Calculated properties

MgNi in P63/mmc, neutral Ni vacancy, 36-atom cell, Ni-rich by HSE06 (remark: doubtful: it includes the strain energy of another functional's geometry) → defect formation enthalpy ΔHf 1.0 eV
(010)-oriented Sc3SiTe2 surface in C2/m, no. 12, 12.0 Å film by r2SCAN+SOC → electronic density of states near the Fermi level (within about 0.2 eV) 0.590 states/eV per atom
Rh3S8 in R-3 by PET-MAD-S 1.6 (machine-learned potential) → bulk modulus K 96 GPa
(010)-oriented Ga6P5Sb surface in Cm, no. 8, 11.7 Å film by HISS → calculated minimum direct band gap 1.601 eV
Ni11AsSi4 in P4/mmm, middle pair by PBEsol+DMFT → largest long-lived d-shell local moment in the paramagnetic state 0.096 μ_B, maximum instantaneous local moment of a d shell 1.002 μ_B
(11-20)-oriented La2Ni3Ge surface in P-6m2, no. 187, 8.2 Å film by HSE06 → calculated band-gap energy 0.0 eV
(110)-oriented Sc5Co4Ga surface in P4/mmm, no. 123, 6.6 Å film by HSE06 → electron work function 4.1 eV
Ca2V2O7 in C2/m, no. 12 by PBEsol (remark: doubtful) → directional harmonic mean hole mass ⟨1/mh*⟩⁻¹ 3.854 m0
BiAs3S6 in P21/m by HSE06+D3 → calculated band-gap energy 1.4 eV
MoCoNi2Si5 in I-4m2 by rev-vdW-DF2 → electronic density of states near the Fermi level (within about 0.4 eV) 0.454 states/eV per atom
ZrO2 in P4_2/nmc, no. 137, Zn incorporated on the Zr sublattice, 1 in 8 by HSE06 (remark: doubtful: it includes the strain energy of another functional's geometry) → energy of substitution 12.0 eV
(0001)-oriented V2WMo2 surface in R-3m, no. 166, 13.3 Å film by PBEsol → electronic density of states near the Fermi level (within about 0.2 eV) 0.729 states/eV per atom
(11-20)-oriented BaPdAs surface in P-6m2, no. 187, 8.6 Å film by PBEsol+SOC → electronic density of states near the Fermi level (within about 0.2 eV) 0.779 states/eV per atom
TiCoGa2, (001)-oriented film, about 9 Å thick (on the ordered crystal's own axes), with In for the outermost Ga by PBEsol → electron work function 4.0 eV
AcCN2F in P2_1/m, no. 11, B incorporated on the C sublattice, 1 in 6 by r2SCAN → energy of substitution 1.1 eV
5H-CaAlSi by MS-B86bl → electronic density of states near the Fermi level (within about 0.4 eV) 0.322 states/eV per atom